Calculated properties

We ran MS0 on a 2D slab of YHBrI (space group P-3m1) (3 layers thick) and found that its theoretical electronic band gap is 3.8 eV. We ran WC on Cs2KAu3C6 (space group C2/m) and found that its theoretical electronic band gap is 2.4 eV. We ran DFT-LDA on a (110)-oriented ordered HgS₀.₅Se₀.₅ surface (space group I-42d) (12.7 Å thick) and found that its theoretical electronic band gap is 0.3 eV. When a 2D slab of SnVHf₂Se₈ (space group P2/m) (2 layers thick) is calculated with HSE06+D3(BJ) (remark: not the ground state; doubtful: the cells may differ in a second way, such as a distortion that only some of them made, so their differences needn't come from the stated change), the theoretical electronic band gap is 0.6 eV.